Simulation summary

We ran HSE06+D3 on a sheet of monoclinic ordered WS$_{1.5}$Te$_{0.5}$ (space group P2/m, #10) (1L) and found that its calculated band gap is 2.2 eV. When the (100) facet of tetragonal ordered BeSn$_{0.5}$Si$_{0.5}$P$_{2}$ (space group I$\bar{4}$, #82) (5.2 Å thick layer) is calculated with r2SCAN+rVV10, the calculated band gap is 0.3 eV. We ran r2SCAN+rVV10 on trigonal AlMn$_{2}$O$_{6}$ (space group P$\bar{3}$1m, #162) and found that its calculated band gap is 0.0 eV. When ScBN2 (space group C2/m) is calculated with r2SCAN+rVV10 (remark: doubtful: the gap is so narrow that the bands may be crossed or inverted), the calculated band gap is 0.1 eV. When the (11$\bar{2}$0) facet of rhombohedral Au$_{2}$CaMg (space group R$\bar{3}$m, #166) (4.7 Å thick layer) is calculated with BLYP, the calculated band gap is 0.0 eV. We ran HSEsol on the (100) facet of tetragonal Ba$_{2}$S$_{2}$Se$_{2}$Ta (space group I4/mmm, #139) (11.9 Å thick layer) and found that its calculated band gap is 0.0 eV. We ran HISS on the (11$\bar{2}$0) facet of rhombohedral Au$_{2}$GeSb (space group R$\bar{3}$m, #166) (7.9 Å thick layer) and found that its calculated band gap is 0.0 eV. When the (010) facet of monoclinic CdCu$_{2}$GeSSe$_{3}$ (space group Cm, #8) (4.0 Å thick layer) is calculated with hybrid DFT (HSE06), the calculated band gap is 2.6 eV. We ran HSEsol on the (100) facet of tetragonal Ni$_{5}$Pt$_{4}$ (space group I4/mmm, #139) (15.6 Å thick layer) and found that its calculated band gap is 0.0 eV. When a (010) film of Ga2PSb (about 7 Å thick ({11-20} on the underlying hexagonal axes), with B for the outermost Ga) is calculated with hybrid DFT (HSE06), the calculated band gap is 0.0 eV. We ran HSE12s on rhombohedral Pt$_{3}$Rh (space group R$\bar{3}$m, #166) and found that its calculated band gap is 0.0 eV. When the (100) facet of orthorhombic ordered Sn$_{0.25}$Si$_{0.75}$ (space group Pmmn, #59) (12.1 Å film with H-terminated surfaces) is calculated with MS-B86bl, the calculated band gap is 1.4 eV. When the (001) facet of monoclinic AgMg$_{6}$Pt$_{5}$ (space group P2/m, #10) (20.5 Å thick layer) is calculated with DFT (r2SCAN), the calculated band gap is 0.0 eV. We ran hybrid DFT (HSE06) on monoclinic Cl$_{2}$PSbSr$_{4}$ (space group P2/m, #10) and found that its calculated band gap is 1.6 eV. When the (100) facet of tetragonal BaMgO$_{2}$ (space group P4/nmm, #129) (9.8 Å thick layer) is calculated with hybrid DFT (HSE06), the calculated band gap is 3.8 eV. When the (110) facet of orthorhombic Rb$_{2}$Se$_{2}$Te (space group Cmc2$_{1}$, #36) (12.7 Å thick layer) is calculated with hybrid DFT (HSE06), the calculated band gap is 2.0 eV. When the (010) surface of Al3PAs2 (space group Imm2) (11.9 Å film) is calculated with PBE0@PBE, the calculated band gap is 2.4 eV. We ran hybrid DFT (HSE06) on the (100) facet of tetragonal Co$_{2}$Ti$_{2}$Y (space group I4/mmm, #139) (8.2 Å thick layer) and found that its calculated band gap is 0.0 eV. When the (100) facet of tetragonal Cs$_{3}$FH$_{2}$ (space group I4/mmm, #139) (8.7 Å thick layer) is calculated with hybrid DFT (HSE06), the calculated band gap is 2.7 eV. When the (11-20) surface of MgV4GaC2 (space group P-6m2) (7.3 Å film) is calculated with DFT (r2SCAN), the calculated band gap is 0.0 eV. We ran GAM on monoclinic Br$_{5}$SbSr$_{4}$ (space group C2/m, #12) and found that its calculated band gap is 1.2 eV. We ran HSE03 on a sheet of monoclinic ordered Hf$_{0.8}$Zr$_{0.2}$Se$_{1.6}$Te$_{0.4}$ (space group Cm, #8) (2-layer stack) and found that its calculated band gap is 0.3 eV. When tetragonal Al$_{2}$AsBP$_{2}$ (space group I$\bar{4}$m2, #119) is calculated with HSE06@PBE, the calculated band gap is 1.5 eV. When triclinic Nb$_{3}$O$_{10}$V (space group P1, #1) is calculated with DFT (r2SCAN), the calculated band gap is 2.3 eV.